DFT results

According to r2SCAN meta-GGA, Mn replacing Co at the commensurate interface of B20 CoSi(001) with O-terminated α-quartz SiO2(0001) (solute on the most compressed Co site, one per 1.54 nm², 8:7 cell match, 0° rotation, SiO2 strain 2.9% and 1.8%) (remark: not checked against measurements; an idealized interface, with no sites tried inside the SiO2; the partner has distorted; r2SCAN probably overstates its magnetism; the host has moments that may be an artifact; the interface was relaxed in a higher electronic state) has a segregation energy from a substitutional site in bulk CoSi (negative if bound) of -0.22 eV.